Relaxed structures from a DFT study of interstitial N near the interface of amorphous Al2O3 on amorphous InGa3Zn2O8

They can include metastable forms and reference structures, such as a clean host or a free molecule. Learned potentials proposed many of the starting structures, and made any amorphous part.

A periodic cell (Al52Ga30In10NO158Zn20, charge -1), relaxed in r2SCAN:
271
Lattice="11 0 0 0 11 0 0 0 25.3497" pbc="T T T"
Ga 8.35 3.665 0.107
O 7.902 9.369 0.192
O 0.305 9.902 0.282
In 2.652 3.998 0.398
O 9.057 5.382 0.58
Zn 7.562 0.306 0.703
Zn 3.622 0.733 0.665
O 5.638 7.283 0.756
Ga 9.602 9.097 0.921
Ga 3.569 7.315 1.004
Ga 5.95 5.34 1.14
O 5.824 3.222 1.191
O 3.88 5.469 1.168
In 0.015 6.206 1.211
O 1.568 7.713 1.184
O 9.061 2.789 1.579
N 7.922 5.388 1.612
O 0.406 0.999 1.748
O 2.982 2.353 1.657
Zn 10.977 2.9 1.664
O 3.293 10.19 1.751
Zn 1.471 9.683 1.889
O 8.971 10.544 2.141
O 6.263 0.394 2.179
O 9.857 7.76 2.312
O 0.696 4.534 2.368
Ga 6.02 2.141 2.613
O 3.895 7.892 2.818
Zn 8.404 3.964 3.034
O 5.854 5.615 3.05
Ga 10.29 0.414 3.1
Zn 8.304 6.61 3.076
Ga 2.765 2.047 3.429
O 7.193 8.117 3.351
Ga 5.555 7.381 3.491
Ga 3.787 9.916 3.484
In 7.21 10.126 3.542
O 0.354 9.835 3.557
O 7.295 2.548 3.89
O 4.611 2.561 3.864
Zn 4.588 4.576 3.894
O 0.927 6.759 3.928
Ga 10.695 8.106 3.963
O 2.786 0.401 4.145
Ga 1.183 4.857 4.119
O 10.065 1.778 4.331
O 8.781 5.285 4.449
Zn 2.765 7.188 4.373
O 5.323 9.852 4.472
O 1.723 2.998 4.567
O 3.02 5.253 4.761
O 8.575 10.737 4.98
O 2.841 8.985 5.082
Zn 1.49 10.426 5.112
Ga 8.316 1.615 5.151
O 4.988 7.312 5.276
Ga 5.426 2.5 5.577
O 9.995 8.046 5.634
O 5.867 4.282 5.681
Zn 10.712 2.89 5.835
O 0.48 4.704 5.882
O 6.62 1.208 6.064
Ga 4.473 8.933 6.054
In 7.801 4.987 6.267
Zn 4.788 5.846 6.424
O 8.755 2.885 6.508
In 2.403 3.897 6.56
Zn 10.687 6.356 6.581
In 9.104 9.632 6.703
O 0.471 10.333 6.686
O 3.993 2.452 6.758
O 4.483 10.508 7.072
O 7.069 9.229 7.253
Ga 6.281 10.871 7.318
O 0.954 2.436 7.454
O 1.305 7.079 7.459
O 9.161 5.801 7.553
O 6.282 6.066 7.676
Ga 0.818 8.77 7.739
Zn 1.533 0.567 7.769
O 3.616 5.115 7.787
O 4.145 8.117 7.887
O 8.877 0.292 8.111
Ga 4.441 1.947 8.465
In 8.04 2.233 8.473
O 10.091 8.86 8.48
O 6.127 1.185 8.683
Zn 2.848 6.732 8.707
In 6.156 7.875 8.794
O 1.962 9.657 8.831
Ga 3.837 9.838 8.785
O 3.149 0.792 8.972
O 7.113 4.016 9.049
Ga 5.432 4.867 8.95
Ga 0.359 2.74 9.207
Zn 8.765 5.126 9.284
O 9.645 3.243 9.546
O 4.51 3.321 9.682
O 5.465 9.717 9.719
O 0.216 0.915 9.789
O 1.601 3.959 9.833
Ga 9.579 10.944 9.813
Ga 9.485 7.918 9.918
O 4.858 6.321 9.994
O 7.751 7.385 10.019
Zn 1.861 0.076 10.387
O 10.005 6.242 10.449
Zn 6.32 0.252 10.559
O 8.2 1.016 10.592
O 2.036 6.95 10.592
Ga 3.078 3.356 10.826
O 9.809 9.481 11.004
In 0.72 5.397 11.193
O 2.982 9.798 11.256
O 2.467 1.758 11.534
In 9.173 2.589 11.68
Zn 7.897 6.309 11.734
Ga 4.487 6.354 11.792
Ga 2.203 8.284 11.876
O 3.54 4.68 12.05
O 5.326 1.022 12.056
O 0.003 3.535 12.073
O 8.201 4.441 12.134
Zn 3.683 0.157 12.478
O 6.126 6.861 12.452
O 10.303 1.038 12.822
Ga 1.078 1.524 12.786
Ga 9.879 9.11 12.852
O 3.523 7.486 12.954
O 8.547 7.821 12.991
O 0.659 8.338 13
O 0.683 5.648 13.3
Ga 6.205 1.843 13.404
O 1.99 0.023 13.476
Ga 6.785 8.223 13.549
O 8.047 2.097 13.627
O 6.002 3.654 13.679
Al 0.176 4.06 13.841
Zn 4.122 4.104 13.759
Al 7.843 4.076 13.825
O 6.608 10.02 13.776
O 1.391 2.777 14.034
Al 0.744 7.07 14.277
O 9.742 10.009 14.453
Ga 9.468 0.925 14.584
O 9.557 4.014 14.587
O 7.526 5.588 14.792
Al 3.789 7.503 14.801
O 4.237 5.697 14.991
O 5.548 1.339 15.116
O 5.807 7.601 15.096
O 3.439 9.299 15.086
Al 2.065 10.457 15.123
O 2.141 6.821 15.264
O 10.383 7.27 15.342
Al 6.515 10.824 15.314
O 3.341 3.422 15.505
Al 5.907 5.778 15.619
Al 8.819 6.477 15.714
Al 1.533 2.504 15.806
Al 2.578 5.135 15.838
O 8.104 0.359 15.911
O 10.591 1.898 15.874
O 0.875 4.295 15.857
O 2.35 0.942 16.022
Al 10.003 8.982 15.96
O 0.743 9.635 16.024
O 8.317 8.196 16.083
Al 4.846 2.684 16.156
Al 9.872 3.555 16.37
O 5.872 4.114 16.477
O 5.804 9.783 16.519
Al 6.654 8.195 16.744
Al 4.138 9.343 16.741
O 8.176 2.859 16.942
O 9.068 5.174 16.922
O 4.13 7.63 17.01
O 6.76 6.353 17.177
Al 7.399 4.412 17.353
Al 8.059 1.198 17.477
O 4.41 1.924 17.644
O 2.682 5.295 17.584
O 2.974 10.187 17.626
O 1.656 2.564 17.749
Al 1.231 9.612 17.758
Al 2.784 1.013 17.897
Al 2.961 6.964 18.142
O 10.29 9.109 18.085
O 10.433 3.466 18.18
O 1.503 7.951 18.237
O 6.642 0.589 18.325
Al 1.308 4.335 18.322
O 9.478 0.816 18.463
Al 0.036 1.799 18.514
O 6.971 8.517 18.467
O 1.005 0.207 18.558
O 0.236 5.727 18.561
Al 9.587 5.048 18.944
Al 7.362 6.815 18.938
Al 10.865 7.423 18.967
O 7.637 4.749 19.076
O 9.109 6.849 19.091
Al 5.238 1.522 19.191
Al 9.574 10.251 19.33
Al 6.483 10.016 19.409
O 3.485 0.917 19.647
O 4.805 9.316 19.591
O 3.563 6.78 19.767
O 2.009 4.24 20.039
O 6.071 2.854 20.112
O 6.053 6.397 20.058
O 0.582 1.891 20.229
O 8.088 10.11 20.215
Al 1.113 0.139 20.459
Al 6.251 4.649 20.494
O 5.772 0.398 20.588
Al 5.016 7.808 20.602
O 2.218 9.721 20.569
O 9.932 4.682 20.668
O 0.297 7.46 20.692
Al 3.906 10.449 20.659
Al 3.061 5.479 20.818
O 10.568 10.299 20.753
Al 1.444 3.015 21.211
O 4.486 4.569 21.36
Al 6.687 1.705 21.471
Al 1.853 8.139 21.529
O 6.397 8.592 21.489
Al 0.182 5.788 21.579
O 8.36 2.302 21.834
O 1.942 6.252 21.933
O 3.723 8.205 21.863
Al 7.737 9.576 21.884
O 7.311 4.866 21.966
Al 8.951 4.127 22.054
O 2.812 2.392 22.183
O 1.126 0.385 22.251
O 0.627 4 22.382
O 4.03 10.91 22.477
Al 4.245 3.33 22.602
Al 10.743 10.157 22.584
O 9.217 9.012 22.709
O 7.206 0.125 22.775
O 5.723 2.392 22.798
O 9.919 5.945 22.84
Al 2.596 0.797 23.028
O 0.954 8.822 23.036
Al 8.695 1.526 23.431
Al 6.676 5.712 23.412
O 5.13 6.408 23.389
Al 4.333 7.923 23.468
Al 5.504 10.849 23.516
Al 9.349 7.421 23.567
O 10.081 0.468 23.846
O 9.392 3.464 23.768
Al 0.131 3.939 24.041
O 7.663 7.083 24.018
O 5.525 9.161 24.083
O 4.099 3.446 24.348
O 6.73 4.398 24.63
O 3.024 8.027 24.647
O 2.189 0.534 24.685
Al 5.772 2.665 24.735
O 7.625 1.873 24.834
Al 1.192 8.397 24.786
O 5.213 0.897 24.907
O 1.01 5.145 24.992
O 10.386 7.714 24.985
Al 6.687 8.201 25.035
O 0.594 2.585 25.064
Al 0.487 0.76 25.228

A periodic cell (Al52Ga30In10NO158Zn20, charge -1), relaxed in r2SCAN:
271
Lattice="11 0 0 0 11 0 0 0 25.3497" pbc="T T T"
O 0.24 9.822 0.244
Ga 8.312 3.768 0.25
O 7.766 9.423 0.272
In 2.54 3.881 0.433
Zn 3.557 0.643 0.667
O 5.598 7.203 0.69
Zn 7.633 0.368 0.766
Ga 5.576 5.253 0.958
Ga 3.433 7.32 0.998
Ga 9.496 8.974 0.975
O 5.814 3.187 1.197
O 3.703 5.453 1.154
O 1.528 7.709 1.162
In 10.95 6.136 1.326
O 8.792 5.163 1.484
O 8.989 2.587 1.568
O 2.986 2.273 1.68
Zn 10.927 2.788 1.69
O 3.238 10.101 1.75
O 0.4 0.895 1.772
Zn 1.385 9.616 1.897
O 6.287 0.369 2.201
O 8.993 10.486 2.168
O 0.69 4.41 2.405
O 9.808 7.742 2.532
Ga 6.059 2.111 2.63
O 5.967 5.514 2.817
O 3.904 7.813 2.784
Zn 8.296 6.435 2.927
Zn 8.665 3.771 3.108
O 7.204 8.002 3.135
Ga 10.308 0.321 3.162
Ga 5.581 7.283 3.348
Ga 2.82 1.997 3.463
Ga 3.817 9.851 3.458
In 7.263 10.01 3.485
O 0.393 9.787 3.64
O 4.651 2.538 3.868
O 7.321 2.513 3.918
Zn 4.754 4.567 3.914
O 0.969 6.684 3.919
Ga 1.244 4.784 4.124
Ga 10.732 8.04 4.07
O 2.88 0.347 4.171
O 10.065 1.764 4.322
Zn 2.806 7.113 4.348
O 8.741 5.207 4.391
O 5.384 9.758 4.41
O 1.762 2.924 4.608
O 3.1 5.181 4.716
O 8.617 10.664 4.959
O 2.917 8.903 5.061
Zn 1.589 10.364 5.142
Ga 8.327 1.541 5.167
O 5.103 7.214 5.177
Ga 5.47 2.453 5.574
O 5.895 4.253 5.646
O 10.12 8.003 5.773
Zn 10.736 2.847 5.861
O 0.527 4.661 5.883
Ga 4.58 8.85 5.988
O 6.649 1.15 6.071
In 7.83 4.936 6.251
Zn 4.815 5.839 6.425
O 8.774 2.834 6.511
In 2.451 3.847 6.561
Zn 10.758 6.275 6.678
In 9.142 9.601 6.725
O 0.544 10.303 6.707
O 4.046 2.417 6.763
O 4.531 10.441 7.011
O 7.105 9.177 7.234
Ga 6.313 10.821 7.339
O 0.979 2.421 7.469
O 9.188 5.712 7.549
O 1.349 7.029 7.53
O 6.322 6.012 7.665
Zn 1.547 0.555 7.779
O 3.659 5.076 7.776
O 4.218 8.045 7.811
Ga 0.847 8.728 7.756
O 8.887 0.261 8.107
Ga 4.465 1.913 8.475
In 8.062 2.207 8.49
O 10.132 8.872 8.525
O 6.147 1.15 8.685
Zn 2.908 6.698 8.734
Ga 3.873 9.78 8.705
In 6.196 7.827 8.782
O 3.177 0.731 8.931
O 2.025 9.556 8.866
Ga 5.452 4.828 8.951
O 7.129 3.981 9.078
Ga 0.382 2.719 9.226
Zn 8.775 5.114 9.311
O 9.666 3.216 9.555
O 4.521 3.286 9.688
O 5.491 9.685 9.668
O 0.254 0.872 9.762
O 1.623 3.945 9.834
Ga 9.604 10.919 9.812
O 4.866 6.297 9.974
O 7.792 7.324 10.001
Ga 9.52 7.903 9.951
Zn 1.911 0.033 10.373
O 10.075 6.228 10.41
Zn 6.324 0.224 10.562
O 8.218 0.999 10.581
O 2.13 6.92 10.646
Ga 3.091 3.336 10.835
O 9.796 9.471 11.027
In 0.762 5.386 11.207
O 3.011 9.79 11.299
O 2.463 1.736 11.516
In 9.174 2.591 11.686
Zn 7.849 6.314 11.751
Ga 4.432 6.375 11.771
Ga 2.203 8.295 11.91
O 5.327 1.022 12.041
O 3.533 4.676 12.045
O 0.002 3.541 12.078
O 8.194 4.455 12.122
O 6.082 6.902 12.42
Zn 3.69 0.156 12.508
O 10.297 1.038 12.821
Ga 1.075 1.518 12.781
Ga 9.859 9.112 12.876
O 3.509 7.489 12.99
O 8.515 7.829 12.995
O 0.642 8.343 13.005
O 0.686 5.66 13.302
Ga 6.196 1.858 13.389
O 1.986 0.026 13.485
Ga 6.749 8.239 13.546
O 8.039 2.11 13.612
O 5.994 3.669 13.663
Zn 4.118 4.136 13.765
Al 7.831 4.095 13.816
O 6.584 10.037 13.768
Al 0.181 4.072 13.859
O 1.393 2.774 14.019
Al 0.734 7.079 14.286
O 9.722 10.023 14.467
Ga 9.456 0.939 14.587
O 9.539 4.03 14.576
O 7.507 5.614 14.777
Al 3.776 7.527 14.833
O 4.22 5.718 15.005
O 5.528 1.358 15.098
O 5.791 7.623 15.101
O 3.438 9.325 15.105
Al 2.063 10.478 15.138
O 2.123 6.846 15.287
O 10.365 7.29 15.338
Al 6.493 10.841 15.307
O 3.33 3.445 15.501
Al 5.893 5.804 15.621
Al 8.799 6.502 15.705
Al 1.529 2.533 15.794
O 0.86 4.322 15.793
Al 2.557 5.152 15.84
O 8.077 0.389 15.905
O 10.575 1.923 15.871
O 2.343 0.974 16.019
Al 9.995 9.001 15.98
O 0.734 9.658 16.026
Al 4.836 2.706 16.144
O 8.305 8.217 16.095
Al 9.84 3.577 16.36
O 5.86 4.137 16.465
O 5.796 9.804 16.522
Al 6.648 8.223 16.76
Al 4.132 9.37 16.77
O 8.15 2.882 16.949
O 9.039 5.199 16.913
O 4.101 7.65 17.016
O 6.733 6.38 17.179
Al 7.375 4.437 17.358
Al 8.025 1.217 17.478
O 4.41 1.95 17.634
O 2.643 5.305 17.59
O 2.955 10.228 17.624
O 1.647 2.61 17.73
Al 1.221 9.649 17.761
Al 2.773 1.057 17.888
O 10.421 3.505 18.147
Al 2.918 6.978 18.132
O 10.264 9.142 18.071
O 1.476 7.984 18.239
O 6.625 0.604 18.348
O 9.459 0.849 18.442
Al 1.284 4.353 18.367
O 0.985 0.255 18.532
Al 0.013 1.836 18.473
O 6.945 8.534 18.49
O 0.217 5.76 18.575
Al 9.566 5.068 18.945
Al 7.338 6.826 18.947
Al 10.835 7.458 18.966
O 7.598 4.795 19.077
O 9.087 6.872 19.093
Al 5.234 1.548 19.188
Al 9.562 10.294 19.317
O 4.751 9.376 19.549
Al 6.466 10.015 19.483
O 3.475 0.983 19.641
O 3.521 6.795 19.759
O 6.056 2.898 20.11
O 1.947 4.266 20.09
O 6.021 6.435 20.077
O 0.554 1.956 20.178
O 8.094 10.172 20.227
Al 1.085 0.216 20.433
Al 6.198 4.687 20.512
Al 4.962 7.852 20.543
O 2.196 9.802 20.528
O 5.763 0.454 20.622
O 9.908 4.647 20.639
Al 3.873 10.511 20.638
O 0.259 7.53 20.692
O 10.566 10.342 20.73
Al 3.005 5.512 20.84
Al 1.347 3.039 21.268
O 4.432 4.582 21.354
O 6.357 8.712 21.37
Al 6.656 1.809 21.474
Al 1.829 8.22 21.495
Al 0.098 5.844 21.563
O 3.7 8.231 21.825
O 1.869 6.292 21.938
Al 7.736 9.597 21.877
O 8.329 2.355 21.963
O 7.213 4.843 22.013
Al 8.938 4.261 22.138
O 1.048 0.562 22.21
O 2.751 2.474 22.263
O 0.487 4.009 22.439
O 3.974 10.952 22.456
O 9.658 5.977 22.633
Al 10.739 10.215 22.556
Al 4.202 3.393 22.651
O 9.212 9.054 22.7
O 7.184 0.117 22.826
O 5.681 2.436 22.83
Al 2.534 0.825 23.025
O 1.136 9.091 22.951
Al 8.525 1.372 23.448
Al 6.589 5.758 23.41
O 4.996 6.344 23.358
Al 4.297 7.905 23.425
Al 9.252 7.421 23.526
Al 5.44 10.835 23.495
O 10.012 0.466 23.858
O 7.505 7.194 23.872
O 9.305 3.749 23.97
O 5.469 9.149 24.029
Al 0.072 3.888 24.118
O 10.916 7.538 24.262
O 4.102 3.482 24.418
O 3.05 8.066 24.642
O 2.128 0.471 24.674
Al 1.301 8.521 24.694
O 7.543 1.92 24.84
Al 5.726 2.58 24.762
O 6.687 4.607 24.817
O 5.126 0.86 24.893
Al 6.623 8.238 25.032
O 0.537 2.498 25.092
O 0.948 5.047 25.093
Al 0.419 0.673 25.238
N 9.858 7.35 25.31

A periodic cell (Al52Ga30In10NO158Zn20, charge -1), relaxed in r2SCAN:
271
Lattice="11 0 0 0 11 0 0 0 25.3497" pbc="T T T"
Ga 8.42 3.793 0.15
O 7.949 9.447 0.054
O 0.283 9.909 0.23
In 2.575 3.972 0.457
Zn 7.562 0.335 0.74
Zn 3.63 0.657 0.689
N 6.498 6.897 0.878
Ga 9.594 9.107 0.851
Ga 5.602 5.194 1.073
O 9.01 5.334 1.094
O 3.755 5.591 1.068
Ga 3.39 7.462 1.144
O 5.817 3.236 1.227
In 10.963 6.171 1.229
O 1.454 7.736 1.196
O 5.43 7.847 1.412
O 9.002 2.746 1.596
O 0.351 0.949 1.744
O 3.013 2.302 1.669
Zn 10.947 2.851 1.681
O 3.254 10.055 1.696
Zn 1.376 9.74 1.901
O 8.915 10.518 2.112
O 6.256 0.4 2.207
O 9.746 7.776 2.227
O 0.832 4.446 2.297
Zn 8.006 6.562 2.392
Ga 5.996 2.138 2.664
O 5.762 5.535 2.982
O 3.612 7.83 3.025
Ga 10.213 0.36 3.113
Zn 8.63 3.82 3.113
Ga 2.758 1.996 3.444
Ga 5.468 7.366 3.427
Ga 3.686 9.794 3.473
In 7.159 9.983 3.494
O 7.219 7.957 3.556
O 0.25 9.772 3.554
O 4.581 2.53 3.905
O 7.268 2.567 3.92
O 0.782 6.681 3.892
Ga 10.507 8.015 3.909
Zn 4.585 4.591 4.038
O 2.684 0.301 4.053
Ga 1.161 4.791 4.089
O 8.637 5.356 4.143
O 9.999 1.796 4.278
O 5.248 9.785 4.42
O 1.694 2.93 4.577
Zn 2.565 7.166 4.58
O 2.941 5.221 4.802
O 8.542 10.705 4.918
Ga 8.26 1.565 5.147
Zn 1.397 10.369 5.09
O 4.953 7.27 5.275
O 2.744 8.958 5.259
Ga 5.408 2.471 5.61
O 9.99 8.036 5.645
O 5.833 4.27 5.705
Zn 10.689 2.828 5.84
O 0.415 4.659 5.84
In 7.796 5.024 6.035
Ga 4.46 8.902 6.047
O 6.594 1.168 6.076
O 8.718 2.882 6.461
Zn 4.773 5.878 6.499
In 2.366 3.893 6.565
Zn 10.68 6.337 6.557
In 9.071 9.622 6.674
O 0.398 10.359 6.681
O 3.963 2.442 6.769
O 4.489 10.481 7.068
O 7.058 9.205 7.257
O 0.936 2.42 7.445
O 9.097 5.753 7.416
O 1.277 7.071 7.432
Ga 6.277 10.849 7.37
Zn 1.529 0.55 7.746
O 6.283 6.033 7.713
Ga 0.786 8.771 7.69
O 3.567 5.11 7.797
O 4.137 8.091 7.913
O 8.82 0.297 8.088
In 8.023 2.265 8.445
Ga 4.418 1.946 8.476
O 10.067 8.872 8.468
O 6.113 1.207 8.687
Zn 2.813 6.727 8.706
In 6.144 7.862 8.801
O 1.94 9.651 8.787
Ga 3.822 9.824 8.773
O 3.134 0.775 8.964
Ga 5.452 4.855 8.995
Ga 0.347 2.729 9.199
O 7.111 4.001 9.171
Zn 8.724 5.155 9.185
O 9.64 3.252 9.516
O 4.49 3.321 9.687
O 5.47 9.735 9.695
O 0.193 0.906 9.775
O 1.586 3.953 9.825
Ga 9.555 10.941 9.781
Ga 9.482 7.926 9.914
O 4.859 6.312 10.016
O 7.75 7.375 10.014
O 10.011 6.227 10.343
Zn 1.832 0.06 10.363
Zn 6.318 0.268 10.555
O 8.197 1.016 10.586
O 2.014 6.946 10.583
Ga 3.059 3.364 10.827
O 9.802 9.486 10.993
In 0.688 5.393 11.17
O 2.969 9.794 11.226
O 2.452 1.754 11.515
In 9.158 2.603 11.655
Zn 7.878 6.302 11.719
Ga 4.486 6.35 11.805
Ga 2.195 8.281 11.86
O 5.322 1.027 12.057
O 10.993 3.533 12.065
O 3.531 4.679 12.057
O 8.217 4.457 12.151
Zn 3.669 0.167 12.441
O 6.124 6.864 12.464
O 10.296 1.046 12.815
Ga 1.069 1.531 12.774
Ga 9.877 9.122 12.843
O 3.518 7.495 12.946
O 8.553 7.822 12.979
O 0.656 8.345 12.99
O 0.665 5.656 13.281
Ga 6.205 1.849 13.402
O 1.988 0.027 13.459
O 8.048 2.106 13.625
Ga 6.797 8.228 13.551
O 6.005 3.661 13.683
Al 0.174 4.064 13.831
Zn 4.125 4.106 13.76
Al 7.849 4.08 13.833
O 6.625 10.026 13.778
O 1.395 2.784 14.022
Al 0.744 7.074 14.263
O 9.744 10.016 14.449
Ga 9.473 0.936 14.576
O 9.563 4.022 14.594
O 7.532 5.593 14.804
Al 3.791 7.51 14.79
O 4.244 5.707 14.989
O 5.558 1.348 15.119
O 5.816 7.613 15.099
O 3.448 9.307 15.075
Al 2.074 10.467 15.105
O 2.143 6.825 15.25
O 10.391 7.277 15.339
Al 6.528 10.835 15.312
O 3.349 3.429 15.504
Al 5.911 5.791 15.623
Al 8.83 6.484 15.714
Al 1.542 2.512 15.795
O 0.885 4.304 15.848
Al 2.583 5.143 15.834
O 8.114 0.373 15.914
O 10.601 1.907 15.87
O 2.363 0.949 16.012
Al 10.014 8.991 15.954
O 0.756 9.645 16.009
O 8.327 8.203 16.086
Al 4.857 2.695 16.155
Al 9.884 3.564 16.372
O 5.877 4.128 16.484
O 5.818 9.797 16.521
Al 6.665 8.208 16.748
Al 4.151 9.354 16.725
O 9.079 5.186 16.932
O 8.184 2.876 16.952
O 4.14 7.642 17.006
O 6.763 6.367 17.187
Al 7.404 4.43 17.359
Al 8.073 1.212 17.478
O 4.423 1.937 17.647
O 2.692 5.305 17.582
O 2.996 10.197 17.623
O 1.674 2.574 17.741
Al 1.25 9.622 17.738
Al 2.799 1.022 17.887
Al 2.975 6.975 18.138
O 10.305 9.122 18.072
O 10.453 3.474 18.175
O 1.516 7.961 18.219
O 6.656 0.611 18.338
Al 1.326 4.339 18.326
O 1.032 0.215 18.544
O 9.499 0.832 18.456
Al 0.059 1.809 18.509
O 6.983 8.534 18.474
O 0.253 5.731 18.575
Al 9.597 5.054 18.944
Al 7.376 6.83 18.944
Al 10.882 7.435 18.955
O 7.638 4.775 19.084
O 9.126 6.863 19.093
Al 5.252 1.549 19.195
Al 9.603 10.268 19.32
Al 6.503 10.037 19.419
O 4.823 9.346 19.61
O 3.495 0.938 19.656
O 3.58 6.797 19.763
O 2.037 4.244 20.047
O 6.067 2.898 20.123
O 6.076 6.432 20.089
O 0.626 1.898 20.216
O 8.115 10.139 20.21
Al 1.166 0.149 20.441
Al 6.27 4.687 20.523
O 5.795 0.444 20.61
Al 5.027 7.837 20.617
O 2.267 9.724 20.586
O 9.935 4.662 20.658
O 0.335 7.47 20.67
O 10.617 10.321 20.725
Al 3.939 10.486 20.672
Al 3.084 5.494 20.819
Al 1.475 3.01 21.222
O 4.507 4.62 21.417
Al 6.674 1.785 21.481
Al 0.212 5.777 21.526
Al 1.876 8.137 21.532
O 6.401 8.648 21.491
O 8.358 2.323 21.919
O 1.951 6.241 21.929
O 3.747 8.147 21.907
Al 7.765 9.592 21.869
O 7.314 4.869 22.004
Al 8.983 4.176 22.105
O 1.172 0.406 22.238
O 2.848 2.422 22.223
O 0.618 3.975 22.378
O 4.06 10.901 22.498
O 9.27 9.063 22.648
Al 10.783 10.19 22.554
Al 4.253 3.392 22.675
O 7.225 0.109 22.821
O 5.731 2.441 22.832
O 9.96 5.976 22.759
Al 2.631 0.811 23.044
O 0.959 8.828 23.017
Al 8.589 1.38 23.438
Al 6.708 5.721 23.466
Al 9.425 7.463 23.453
Al 4.303 7.892 23.54
O 5.154 6.405 23.583
Al 5.516 10.787 23.557
O 10.091 0.49 23.814
O 7.744 7.121 23.829
O 9.397 3.659 23.859
Al 0.151 3.958 24.045
O 5.529 9.102 24.13
O 4.127 3.482 24.43
O 2.191 0.556 24.692
O 6.774 4.42 24.715
O 2.979 8.057 24.688
Al 5.817 2.639 24.753
Al 1.151 8.389 24.777
O 5.219 0.879 24.915
O 7.631 1.89 24.852
O 10.372 7.695 24.935
O 1.004 5.167 24.988
Al 6.818 8.175 24.958
O 0.586 2.594 25.084
Al 0.476 0.761 25.206
